Compound & Symmetry & Case & expt. & Method & Computed Eg^dir [eV] \\
\hline
Tl2ZrBr6 (thallium zirconium bromide) & R-3, #148 & sheet, 1 monolayer & - & HISS+SOC & 4.134 \\
Ga3Al2Sb5 & C2 & (100) surface, 9.7 Å film & Al0.4Ga0.6Sb (alloy, F-43m): band gap 1.16 eV (300 K, cast ingot, p-type 8.6e17 to 2.8e18 cm-3, optical) & HISS & 1.219 \\
Ag1 Cr1 F1 O3 & C2/m, #12 & sheet, 2L & - & HSE06+D3 & 3.279 \\
Co1 La1 O6 Po1 & P312, #149 & - & - & optPBE-vdW & 0.979 \\
Cd6 S1 Se4 Te1 & C2, #5 & (100) facet, 19.4 Å thick & - & hybrid DFT (HSE06) & 1.840 \\
BaSn5Te6 & C2/m & (010) surface, 20.4 Å film & - & rev-vdW-DF2 & 0.419 \\
TiWO5 (titanium tungsten oxide) & Cm, #8 & - & - & hybrid DFT (HSE06) & 3.530 \\
Ca2SnTe3 (calcium tin telluride) & P-3m1, #164 & - & - & HISS & 1.973 \\
2H-MoSSe & P6_3mc, #186 & - & - & rev-vdW-DF2 & 1.552 \\
Li2 S4 Si1 Zn1 & I-4, #82 & (100) facet, 11.1 Å thick & - & hybrid DFT (HSE06) & 4.178 \\
PbSnSTe & P21/m & - & - & hybrid DFT (HSE06) & 0.883 \\
As2 Ga3 In1 N2 & Cm, #8 & (010) facet, 5.4 Å thick & - & hybrid DFT (HSE06) & 1.322 \\
MgCdHg2Te4 & R3m & (11-20) surface, 9.2 Å film & - & DFT (r2SCAN) & 1.489 \\
Cd1 H3 I3 S1 & P1, #1 & - & - & HISS & 3.656 \\
As1 Ga1 In4 P4 & I-4m2, #119 & (100) facet, 8.2 Å thick & - & hybrid DFT (HSE06) & 1.828 \\
YAuO2 (yttrium gold oxide) & P6_3/mmc, #194 & - & - & HSE06@PBE & 3.474 \\